DFT results

## bare TiO$_2$ anatase (101) surface, surface O atom (bonded to 2 Ti, and to Si of the adsorbate; 0.2 Å above the adsorbate-free surface's top heavy atom) beside reacted SiH2I2 (split into H2ISi (on O and Ti) and I (on Ti)), surface coverage 0.86 nm⁻²
r2SCAN+rVV10 results
remark: other products may be lower
shortest O–Ti bond length: 2.03 angstrom
maximum O–Ti bond length: 2.12 angstrom
length of the O-Si bond to the adsorbed species: 1.63 angstrom